Simulation summary

r2SCAN run on Mg5SeS4 (I4/mmm) finished: Pugh ratio (K/G) = 1.39, longitudinal sound velocity = 7.05 km/s, shear wave velocity = 4.27 km/s, average sound velocity = 4.72 km/s, θ_Debye = 534 K, minimal lattice thermal conductivity (k_min) = 1.3 W/(m K)
r2SCAN run on BiTaO4 (Cm) finished: energy above the convex hull = 87 meV/atom, E_coh = 5.94 eV per atom, volumetric mass density = 8.23 g/cm^3, formation energy with SOC = -2.263 eV per atom [lab value: BiTaO4 (phase not stated): density = 9.149 g/cm³ (from XRD lattice parameters)]
r2SCAN run on TlCr3S5 (C2/m) finished: mean atoms-in-molecules (AIM) basin volume for Tl = 29.4 Å^3, mean atoms-in-molecules (AIM) basin volume for Cr = 9.6 Å^3, mean atoms-in-molecules (AIM) basin volume for S = 22.9 Å^3
r2SCAN run on Hf2CrB2 (P4/mbm) finished: volume dependence of the magnetic moment, ∂ln m/∂ln V = 2.30, bulk modulus of elasticity = 190 GPa
r2SCAN run on Sr2Pt3Al9 (Cmcm) finished: CIELAB lightness L* = 78, CIE a* = -2, colour coordinate b* = -1, colour coordinate C* (CIELAB) = 2
r2SCAN run on CsNaOs2O8 (P-3m1) finished: electron effective mass in the ab plane = 8.9 m0
r2SCAN run on BaBe2(AsO4)2 (P-3m1) finished: barium electric field gradient (Vzz) = 9.38 ×10²¹ V/m², EFG asymmetry parameter η at the Ba site = 0.00, Ba quadrupolar coupling magnitude = 53.5 MHz, highest ν_NQR(Ba) = 26.8 MHz, beryllium electric field gradient (Vzz) = 0.076 ×10²¹ V/m², EFG asymmetry parameter η at the Be site = 0.00
r2SCAN run on CuCoHfS4 (Imma) finished: V/N = 18 Å^3/atom
r2SCAN run on NiCoSb2S2 (P21) finished: ΔEf = -0.3 eV per atom
r2SCAN run on La6RhIr2Pt (R3) finished: C_abs/V of a small sphere in water (400–700 nm) = 15 μm²/μm³, C_abs/V of a small sphere in water (700–1350 nm) = 6.5 μm²/μm³
r2SCAN run on LaIrZn3 (Cmcm) finished: ΔEf = -0.5 eV per atom
r2SCAN run on La3Ni3Ga (Cmcm) finished: Ga 4s orbital occupancy per atom = 1.2, occupied Ga 4s band centre relative to EF = -6.70 eV, Ga 4p orbital occupancy per atom = 2.3, occupied Ga 4p band centre relative to EF = -2.30 eV